Within harmonic transition-state theory on optB88-vdW//rev-vdW-DF2, the decomposition of surface-bound CH3CH2OH to surface-bound CH2CH2OH and H on Rh(111) with 9.9 coadsorbed F atoms per nm² (1.01 nm² cell) (remark: the same calculation in rev-vdW-DF2 missed its lab check on clean surfaces' barriers; any barrier to entering the layer is left out) is found to have a log₁₀ of the reaction probability per gas-surface collision at 300 °C, without blocking by the layer of 0.0.
Si3H8(ads) → SiH3SiH2(ads) + SiH3(ads) on NbSi2(10-12) (Si termination, Br precoverage 6.5 nm⁻²) (1.53 nm² cell) was studied in harmonic transition-state theory on rev-vdW-DF2 (remark: this method missed its lab check on clean surfaces' barriers; the surface itself rearranges; the layer rearranges into a higher form than its reference, and a lower one may exist; only an estimate, as no saddle converged), where its log₁₀ of the reaction probability per gas-surface collision at 300 °C, without blocking by the layer equals -22.1.
the surface step Si3H8* → SiH3SiH2* + SiH3* on Si-terminated tetragonal MoSi2(112) with a preadsorbed Br coverage of 6.5 nm⁻² (1.24 nm² cell) was studied in harmonic transition-state theory on RPBE//rev-vdW-DF2 (remark: the layer has a lower arrangement that the search missed; the barrier may be too high, as the path starts above the reactants' lowest state; the surface itself rearranges; the layer rearranges into a higher form than its reference, and a lower one may exist), where its log₁₀ of the reaction probability per gas-surface collision at 300 °C, without blocking by the layer equals -35.1.
the RuO4* → RuO3* + O* reaction on Ru-precovered (16.5 Ru/nm²) RuSi(110) of CsCl type with Ru/Si termination (0.97 nm² cell) was studied in harmonic transition-state theory on rev-vdW-DF2 (remark: this method missed its lab check on clean surfaces' barriers; the surface itself rearranges; the program warned about an electronic state; may be too fast, as any rise to the separated fragments isn't counted), where its log10 of the reactive sticking probability at 300 °C equals 0.0.
Within harmonic transition-state theory on rev-vdW-DF2, the bond-breaking step BH3* → BH2* + hydrogen adatom on molybdenum (110) with a preadsorbed N(CH3)2 density of 4.5 nm⁻² (1.12 nm² cell) (remark: this method missed its lab check on clean surfaces' barriers; the layer rearranges into a higher form than its reference, and a lower one may exist; any barrier to entering the layer is left out) is found to have a log₁₀ of the reaction probability per gas-surface collision at 300 °C, without blocking by the layer of 0.0.
Within harmonic transition-state theory on RPBE//rev-vdW-DF2, the reaction Ti(N(CH3)2)2Cl2* → Ti(N(CH3)2)Cl2* + N(CH3)2* on Al-terminated Al3Ti(110) precovered with 2.9 CH3CH(CH2)CH3 per nm² (1.4 nm² cell) (remark: the layer rearranges into a higher form than its reference, and a lower one may exist; the search may have missed a lower arrangement of the layer; may be too fast, as any rise to the separated fragments isn't counted) is found to have a log₁₀ of the reaction probability per gas-surface collision at 300 °C, without blocking by the layer of -36.5.
the reaction NiCl2* → NiCl* + Cl* on Al/Ni-terminated NiAl(110) precovered with 5.3 C2H5 per nm² (0.94 nm² cell) was studied in harmonic transition-state theory on optB88-vdW//rev-vdW-DF2 (remark: the same calculation in rev-vdW-DF2 missed its lab check on clean surfaces' barriers; the layer has a lower arrangement that the search missed; the saddle has no imaginary mode on a rigid slab; counts from the reactant's rearranged layer; the top may be too high, as its layer is in a higher form than the reactant's), where its log₁₀ of the reaction probability per gas-surface collision at 300 °C, without blocking by the layer equals 0.0.
the reaction Co(EtCp)2* → Co(EtCp)* + (EtCp)* on Si-terminated CoSi2(111) precovered with 2.7 N(CH3)2 per nm² (1.49 nm² cell) was studied in harmonic transition-state theory on RPBE//rev-vdW-DF2 (remark: may be too fast, as any rise to the separated fragments isn't counted), where its log₁₀ of the reaction probability per gas-surface collision at 300 °C, without blocking by the layer equals -38.3.
Within harmonic transition-state theory on RPBE//rev-vdW-DF2, the reaction Cu(dmap)2* → Cu(dmap)* + dmap* on Al-terminated θ-CuAl2(001) precovered with 2.7 C2H5 per nm² (1.83 nm² cell, dmap: 1-dimethylamino-2-propoxide) (remark: the saddle has no imaginary mode on a rigid slab; the surface itself rearranges; may be too fast, as any rise to the separated fragments isn't counted) is found to have a log₁₀ of the reaction probability per gas-surface collision at 300 °C, without blocking by the layer of 0.0.
Within harmonic transition-state theory on r2SCAN+rVV10//rev-vdW-DF2, the reaction SiH3CH3* → CH3* + SiH3* on Si-terminated C54-TiSi2(111) precovered with 10.3 CH3 per nm² (1.36 nm² cell) (remark: the same calculation in rev-vdW-DF2 missed its lab check on clean surfaces' barriers; the layer has a lower arrangement that the search missed; the surface itself rearranges; counts from the reactant's rearranged layer; may include a further rebuilding of the surface; the barrier may be too low, as DFT didn't follow the whole path) is found to have a log₁₀ of the reaction probability per gas-surface collision at 300 °C, without blocking by the layer of -26.9.
HCOOH* → HCOO* + H* on Ru(10-15) with 1.2 chd per nm² (1.69 nm² cell, chd: 1,3-cyclohexadiene) was studied in harmonic transition-state theory on optB88-vdW//rev-vdW-DF2 (remark: the same calculation in rev-vdW-DF2 missed its lab check on clean surfaces' barriers; any barrier to entering the layer is left out), where its log₁₀ of the reaction probability per gas-surface collision at 300 °C, without blocking by the layer equals 0.0.
Within harmonic transition-state theory on optB88-vdW//rev-vdW-DF2, the reaction Ir(MeCp)(chd)* → Ir(cyclo[C(CH2)CHCHCHCH])(chd)* + H* on Ir(211) precovered with 7.7 NH per nm² (1.82 nm² cell, chd: 1,3-cyclohexadiene) (remark: the same calculation in rev-vdW-DF2 missed its lab check on clean surfaces' barriers; may be too fast, as any rise to the separated fragments isn't counted) is found to have a log₁₀ of the reaction probability per gas-surface collision at 300 °C, without blocking by the layer of -0.3.
Within harmonic transition-state theory on rev-vdW-DF2, the reaction Al(CH3CH(CH2)CH3)3* → Al(CH3CH(CH2)CH3)2* + CH3CH(CH2)CH3* on Al/Sc-terminated Al3Sc(111) precovered with 15.3 Al per nm² (2.03 nm² cell) (remark: this method missed its lab check on clean surfaces' barriers; the surface itself rearranges; the layer rearranges into a higher form than its reference, and a lower one may exist; no saddle, as the path falls straight to the products; may be too fast, as any rise to the separated fragments isn't counted) is found to have a log10 of the reactive sticking probability at 300 °C of 0.0.
the reaction Al(CH3CH(CH2)CH3)3* → Al(CH3CH(CH2)CH3)2* + CH3CH(CH2)CH3* on Al-terminated RuAl(100) precovered with 1.9 tmm per nm² (1.61 nm² cell, tmm: trimethylenemethane) was studied in harmonic transition-state theory on rev-vdW-DF2 (remark: this method missed its lab check on clean surfaces' barriers; any barrier to entering the layer is left out; may be too fast, as any rise to the separated fragments isn't counted), where its log₁₀ of the reaction probability per gas-surface collision at 300 °C, without blocking by the layer equals -5.7.
the splitting of surface-bound SiH4 into adsorbed SiH3 and one hydrogen adatom on the silicon-terminated (112) face of tetragonal WSi2 precovered with 14.5 oxygen atoms per square nanometer (1.24 nm² cell) was studied in harmonic transition-state theory on RPBE//rev-vdW-DF2 (remark: the layer has a lower arrangement that the search missed; the barrier may be too high, as the path starts above the reactants' lowest state; the surface itself rearranges; the layer rearranges into a higher form than its reference, and a lower one may exist; may include a further rebuilding of the surface), where its log₁₀ of the reaction probability per gas-surface collision at 300 °C, without blocking by the layer equals -26.4.
Within harmonic transition-state theory on rev-vdW-DF2, loss of CH3 from adsorbed AlH(CH3)2, giving AlH(CH3)* and CH3*, on Al-terminated Al3Ta(110) already carrying 8.6 CH3O per nm² (1.4 nm² cell) (remark: this method missed its lab check on clean surfaces' barriers; the layer has a lower arrangement that the search missed; the surface itself rearranges; the layer rearranges into a higher form than its reference, and a lower one may exist; only an estimate, as no saddle converged) is found to have a log₁₀ of the reaction probability per gas-surface collision at 300 °C, without blocking by the layer of -13.1.